First-principles data

Q: What does r2SCAN meta-GGA give for a vacancy–boron defect pair (V_{C}–B_{Si}) in 4H-SiC (4H polytype, charge +1, on the C site with 4 Si at 1.88 to 1.90 Å and the Si site with 4 C at 1.89 to 1.90 Å, atom: Si with 3 C at 1.86 to 1.87 Å, 1.9 Å from the defect) (remark: the vacancy's electrons may be shared out unevenly)?
A: The Si Bader charge q (ground state) is 2.17 e and the shift in the QTAIM atomic charge of Si from its value in the defect-free crystal is -0.57 e.

Task: estimate the r2SCAN on r2SCAN+rVV10 geometries result for a Si atom (bonded to 2 N and 2 C) of intact adsorbed SiMe2(NMe2)2 on surface of dried amorphous SiO2, with exposed Si atoms under strain and 1.4 free OH per square nanometre (areal coverage of 0.69 per square nanometer) (remark: one small patch, and a learned potential made the glass; the surface is metastable, as it has a lower form).
Answer: ground-state q_Bader(Si) 2.91 e, QTAIM charge of Si in the presence of the core hole, including the hole's charge 2.32 e and gain in QTAIM electron population of the adsorbate due to the core hole (exaggerates the charge transfer) 0.08

Q: What does r2SCAN on r2SCAN+rVV10 geometries give for a surface Si atom (bonded to 3 N, and to N of the adsorbate; 0.2 Å below the adsorbate-free surface's top heavy atom; one of 3 alike) beside intact adsorbed Hf(NMe2)4 on bare β-Si3N4(0001) (coverage 0.67 per nm²) (remark: the surface is metastable, as it has a lower form; partly dissociated, with a bond stretched by over 18%)?
A: The ground-state q_Bader(Si) is 3.05 e, the QTAIM charge of Si in the presence of the core hole, including the hole's charge is 2.94 e and the difference between the highest and lowest initial-state Si 2p3/2 shifts of like atoms is 0.06 eV.

Q: What does r2SCAN on r2SCAN+rVV10 geometries give for a surface Si atom (bonded to 3 Si, and to C of the adsorbate; level with the adsorbate-free surface's top heavy atom) beside reacted CF2 (turned into CHF2 (with H from the slab, on Si)) on (110) face of silicon whose topmost atoms each carry a single hydrogen atom (areal coverage of 0.80 per square nanometer) (remark: other products may be lower)?
A: The ground-state q_Bader(Si) is 0.56 e and the QTAIM charge of Si in the presence of the core hole, including the hole's charge is -0.81 e.

Task: estimate the r2SCAN on r2SCAN+rVV10 geometries result for a surface Si atom (bonded to 4 Ni and Si, and to N of the adsorbate; level with the adsorbate-free surface's top heavy atom) beside intact adsorbed HNEt2 on pristine NiSi(010) in the Pnma setting with b as the smallest lattice parameter (areal coverage of 0.89 per square nanometer) (remark: the thin slab distorts; the surface is metastable, as it has a lower form).
Answer: ground-state q_Bader(Si) 0.74 e and QTAIM charge of Si in the presence of the core hole, including the hole's charge 0.00 e

Q: What does r2SCAN on r2SCAN+rVV10 geometries give for a surface Si atom (bonded to 2 Si and 4 Ti, and to C of the adsorbate; level with the adsorbate-free surface's top heavy atom) beside reacted hexafluorobutadiene (split into C4F3 (on Si and Ti) and 3 × F (on Ti)) on pristine C54 TiSi2(001) (areal coverage of 0.64 per square nanometer) (remark: the thin slab distorts; the surface is metastable, as it has a lower form; other products may be lower)?
A: The ground-state q_Bader(Si) is 0.22 e and the QTAIM charge of Si in the presence of the core hole, including the hole's charge is -0.39 e.

Q: What does r2SCAN on r2SCAN+rVV10 geometries give for a surface Si atom (bonded to 3 Co, and to N of the adsorbate; 0.1 Å above the adsorbate-free surface's top heavy atom) beside intact adsorbed ZrCp(NMe2)3 on CoSi2(111) without adsorbates, its outer trilayer consisting of one Co plane between two Si planes (areal coverage of 0.91 per square nanometer)?
A: The ground-state q_Bader(Si) is 0.93 e and the QTAIM charge of Si in the presence of the core hole, including the hole's charge is 0.08 e.